First-principles data

Task: estimate the r2SCAN+rVV10 with HSE06 band edges result for Si at the Ga position in defect chalcopyrite zinc gallium telluride (I$\bar{4}$) (at (0, 0, 0.5) on the 2b Wyckoff position).
Answer: E$_{ZPL}$ (hole capture, initial charge -1) 1.38 eV and lattice reorganization energy λ (h⁺ capture, initial q = -1) 1.05 eV

Task: estimate the r2SCAN meta-GGA result for MnSiY (102) (P4/nmm) (outermost layer Si, subsurface Y and Mn).
Answer: work function Φ 3.79 eV